formula & symmetry & case & functional & remark & result \\
\hline
wurtzite GaN & P63mc & F on N's site next to interstitial H, charge +1, atom: Ga with 3 N at 1.89 to 1.91 Å and 1 F at 1.93 Å, 1.9 Å from the defect & r2SCAN meta-GGA & - & Ga Bader charge q (ground state) 1.66 e; defect-induced change in the Bader charge on gallium 0.05 e \\
AlAs & F$\bar{4}$3m, #216 & substitutional Ga on the Al site at the (111) intrinsic stacking fault, charge state 0 & r2SCAN meta-GGA & - & QTAIM charge of Ga in the site adjacent to the fault plane 0.80 e; shortest interatomic distance from Ga at the site adjacent to the fault plane (closest site) 2.464 angstrom; Bader charge of Ga far from the fault 0.79 e; d$_{NN}$(Ga) far from the fault 2.461 angstrom; relaxation volume far from the fault -0.2 Å3 \\
pristine GaAs(110) & - & surface Ga atom (bonded to 3 As, and to Cl of the adsorbate; 0.2 Å below the adsorbate-free surface's top heavy atom) beside reacted SiCl4 (split into Cl3Si (on As) and Cl (on Ga)), coverage = 0.74/nm2 & r2SCAN on r2SCAN+rVV10 geometries & other products may be lower & ground-state QTAIM charge of Ga 0.94 e; Q$_{Bader}$ of Ga (final state, incl. core-hole charge) 0.94 e \\
InGaZnO$_4$ (amorphous, 6.9 surface OH per nm²) & - & surface Ga atom (bonded to 3 O, and to N of the adsorbate; 1.0 Å below the adsorbate-free surface's top heavy atom) beside reacted Ta(NMe2)5 (turned into C10H31N5Ta (with H from the slab, on Ga and O)), coverage = 0.86/nm2 & r2SCAN on r2SCAN+rVV10 geometries & one small patch, and a learned potential made the glass; the surface is metastable, as it has a lower form; other products may be lower & ground-state QTAIM charge of Ga 1.83 e; Q$_{Bader}$ of Ga (final state, incl. core-hole charge) 2.19 e \\
low quartz (SiO$_2$) & - & defect pair of a gallium-for-silicon substitution and a sulfur-for-oxygen substitution, charge +1, atom: Ga with 3 O at 1.75 to 2.06 Å and 1 S at 2.34 Å, part of the defect & r2SCAN meta-GGA & - & Ga Bader charge q (ground state) 1.83 e \\
pristine RuAl(110) & - & Ga atom (in CH3Ga; bonded to C, and to 2 Ru of the surface) of reacted GaMe3 (split into CH3Ga (on Ru), CH3 (on Ru) and CH3 (on Al and Ru)), coverage = 1.00/nm2 & r2SCAN on r2SCAN+rVV10 geometries & other products may be lower & ground-state QTAIM charge of Ga 0.59 e; Q$_{Bader}$ of Ga (final state, incl. core-hole charge) 0.44 e; gain in QTAIM electron population of the adsorbate due to the core hole (exaggerates the charge transfer) 1.10 \\
β-Ga2O3 & C2/m & interstitial C, charge 0, on the O site with 3 Ga at 1.84 to 1.94 Å, atom: Ga with 1 C at 1.97 Å and 5 O at 1.97 to 2.23 Å, 2.0 Å from the defect & r2SCAN meta-GGA & - & Ga Bader charge q (ground state) 1.82 e; defect-induced change in the Bader charge on gallium -0.18 e \\
one Ga atom on a free-standing 1H-MoSe$_2$ monolayer with an Se tetravacancy, two adjacent sites vacant in both the top and bottom faces & - & adatom at its binding site & r2SCAN+rVV10 & - & Bader charge of Ga 0.34 e; Hirshfeld moment on Ga 0.06 μ_B; total spin magnetic moment 1 μ_B; nearest-neighbor Ga–Mo distance 2.39 angstrom; nearest-neighbor Ga–Se distance 2.49 angstrom \\
ZnO & - & defect pair of a gallium-for-zinc substitution and a nitrogen-for-oxygen substitution, charge 0, atom: Ga with 1 N at 1.84 Å and 3 O at 1.90 to 1.91 Å, part of the defect & r2SCAN meta-GGA & - & Ga Bader charge q (ground state) 1.76 e \\
gallium interstitial in amorphous Si$_2$N$_2$O & - & total charge +1, sample mean over the set of cells & r2SCAN meta-GGA & a learned potential made the glass & Bader atomic charge of Ga at the TS of the hop 0.77 e; total magnetization at the diffusion saddle point 0 μ_B; d$_{NN}$(Ga) at the migration transition state 2.07 angstrom; distortion energy of the amorphous matrix at the saddle point for migration 1.86 eV \\
β-Si$_3$N$_4$(0001) surface with 6.0 NH$_2$ and 6.0 NH groups per nm² & - & Ga atom (in C2H6Ga; bonded to 2 C, and to N of the surface) of the adsorbed product of the step N-H* + GaMe3 → N-GaMe2* + CH4, coverage = 0.67/nm2 & r2SCAN on r2SCAN+rVV10 geometries & the product may have lower forms & ground-state QTAIM charge of Ga 1.35 e; Q$_{Bader}$ of Ga (final state, incl. core-hole charge) 1.59 e; gain in QTAIM electron population of the adsorbate due to the core hole (exaggerates the charge transfer) 0.32 \\
RhAl & Pm$\bar{3}$m, #221 & Ga substituting for Rh at the (110) antiphase boundary, 1/2[1$\bar{1}$1] shift, after a sideways translation away from the ideal geometry & r2SCAN meta-GGA & - & QTAIM charge of Ga in the site adjacent to the fault plane -0.40 e; shortest interatomic distance from Ga at the site adjacent to the fault plane (closest site) 2.635 angstrom; Bader charge of Ga far from the fault -0.71 e; d$_{NN}$(Ga) far from the fault 2.633 angstrom; relaxation volume far from the fault 4.2 Å3 \\